Computed values

When the (01-12) surface of Ca3UO6 (R-3) is calculated with r2SCAN+rVV10, the specific surface energy is 1.16 J/m². We ran Boltzmann equation in r2SCAN+rVV10 on tetragonal Ag$_{2}$MgGeTe$_{4}$ (I$\bar{4}$, #82) and found that its wave-like tunneling fraction of the lattice thermal conductivity at 300 K from the Boltzmann transport equation with r2SCAN is 9.39 %, its ratio of largest to smallest principal lattice thermal conductivity at 300 K from the phonon Boltzmann equation at the r²SCAN level is 1.10, its lattice thermal conductivity along the least conductive direction at 300 K (BTE, r2SCAN) is 0.84 W/m-K, its mean fractional phonon linewidth at T = 300 K from r²SCAN Boltzmann transport calculations is 4.21 % and its κ$_{l}$,avg (300 K, phonon BTE, r2SCAN) is 0.90 W/m-K. We ran PBEsol on Zr2N (P42/mnm) and found that its resistivity of a square wire of width 8 nm at 300 K is 21.6 uOhm cm. We ran the Boltzmann equation for a metal (on r2SCAN's electron-phonon coupling, with PBEsol's spin-orbit correction) on trigonal Y$_{3}$PtAg$_{2}$ (P$\bar{3}$m1, #164) and found that its electronic mean free path ℓ at T = 300 K from r²SCAN, with any spin–orbit coupling correction included is 8.1 nm, its resistivity due to phonon scattering at 300 K, calculated with the r2SCAN functional and any correction for spin-orbit interaction is 23.86 uOhm cm, its r2SCAN resistivity of a square wire of width 8 nm at 300 K, including any spin-orbit correction is 48.2 uOhm cm, its Drude relaxation time at 300 K (r2SCAN, with any spin-orbit correction) is 13.8 fs, its ρ$_{max}$/ρ$_{min}$ over directions (r2SCAN, SOC-corrected where applicable) is 1.01 and its phonon-limited resistivity at 300 K along the most conductive direction (r2SCAN, with any spin-orbit correction) is 23.81 uOhm cm. When hexagonal Ti$_{2}$Ge (P6$_{3}$/mmc, #194) is calculated with r2SCAN+rVV10, quasi-harmonic to first order, the direction-averaged linear expansion coefficient α$_{L}$(300 K) computed with the r2SCAN functional is 9.5 ppm/°C, the r²SCAN mean coefficient of linear thermal expansion (CLTE) between 300 and 1000 K is 10.2 ppm/°C, the thermodynamic Gruneisen parameter γ$_{th}$ at T = 300 K from the r2SCAN meta-GGA is 1.59 and the (∂P/∂T)_V at 300 K (r2SCAN) is 3.90 MPa/K. When tetragonal Zr$_{4}$CuP (P4/mcc, #124) is calculated with r²SCAN, the ΔE$_{f}$ is -0.62 eV per atom. When a (10$\bar{1}$3)-oriented surface of hexagonal Fe$_{3}$Ni (P6$_{3}$/mmc, #194) is calculated with r²SCAN (remark: perhaps lowered by a distortion), the specific surface energy is 2.22 J/m². We ran r²SCAN on tetragonal Fe$_{4}$Ni$_{5}$ (I4/mmm, #139) and found that its intermediate principal plasma energy normalized to the largest is 0.95, its integrated solar absorptance A$_{sol}$ of an optically flat surface is 34 %, its T$_{vis}$ (daylight, 10 nm thick film) is 16 %, its Q$_{LSP}$ (−ε′/ε″) at 633 nm is 0.14, its optical reflectance for 633 nm light is 61 % and its reflectance contrast between polarisations at 633 nm is 2 points. We ran r²SCAN on Ni3Sn-type Ni$_{3}$In and found that its integrated solar absorptance A$_{sol}$ of an optically flat surface is 33 %, its T$_{vis}$ (daylight, 10 nm thick film) is 25.7 %, its Q$_{LSP}$ (−ε′/ε″) at 555 nm is 0.58 and its optical reflectance for 555 nm light is 63 %. When a (10$\bar{1}$1)-oriented surface of rhombohedral Sr$_{2}$Ag$_{12}$Al$_{5}$ (R$\bar{3}$m, #166) is calculated with r²SCAN, the work function is 3.63 eV. We ran r²SCAN on the (001) surface of Mg2NiIn8 (P4/mmm) (no spin) and found that its work function is 4.06 eV. We ran HSE06 on monoclinic InP$_{3}$O$_{9}$ (Cc, #9) and found that its calculated lowest direct bandgap is 6.62 eV and its calculated band gap including spin-orbit coupling is 6.62 eV. Experiment gives InP3O9 (phase not stated) a band gap of 5.6 eV. When tetragonal HfZr$_{5}$Zn$_{4}$ (P4/mmm, #123) is calculated with r2SCAN with the coupling to phonons, the r2SCAN Sommerfeld coefficient is 22.66 mJ/(mol K²). We ran r2SCAN with the gap of HSE06, with independent particles on AgZn3GaS5 (C2221) and found that its max. principal optical refractive index extrapolated to zero photon energy is 2.35 and its Wemple–DiDomenico oscillator energy is 6.5 eV. When CaPb3Te4 (Cmmm) is calculated with AMSET without the carriers' screening of phonons (r2SCAN's bands fitted to HSE06's, with spin-orbit coupling), the POP share of the total hole scattering rate at 600 K (pure crystal) is 98 %, the p-type power factor anisotropy at 600 K (AMSET, best-axis peak over worst-axis value at the same doping) is 2.2, the doping-optimised p-type AMSET power factor along the most favourable axis at 600 K is 12.5 μW/(cm K²), the p-type conductivity at p = 10¹⁹ cm⁻³ and 600 K (AMSET) is 75 S/cm and the hole mobility at p = 10¹⁹ cm⁻³ and 600 K (AMSET) is 47 cm2/V·s. When MnP-type CrP (Pnma, #62) is calculated with PBEsol, the incompressibility is 222 GPa.